Calculated properties

La3AgAl3 in C2/m by DFT-r2SCAN → resistivity times mean free path along worst axis 32.9 ×10⁻¹⁶ Ω m²
Fe3Co3Si2 in No. 160 by DFT-r2SCAN → resistivity times mean free path along worst axis 18.1 ×10⁻¹⁶ Ω m², spin polarisation of current 100 %
Cu14ZnSi in No. 38 by DFT-r2SCAN → resistivity times mean free path along worst axis 10.8 ×10⁻¹⁶ Ω m²
Zr5C3As2 in No. 166 by DFT-r2SCAN → resistivity times mean free path along worst axis 69.4 ×10⁻¹⁶ Ω m²
La6AgTe5 in No. 12 by r²SCAN+rVV10 → resistivity times mean free path along worst axis 43.8 ×10⁻¹⁶ Ω m²
Y3Fe7B2 in No. 194 by DFT-r2SCAN → resistivity times mean free path along worst axis 30.9 ×10⁻¹⁶ Ω m², spin polarisation of current 47 %
Ir4InSn6 in No. 121 by DFT-r2SCAN → resistivity times mean free path along worst axis 76.5 ×10⁻¹⁶ Ω m²
Y2Pt4InSn3 in No. 115 by DFT-r2SCAN → resistivity times mean free path along worst axis 20.6 ×10⁻¹⁶ Ω m²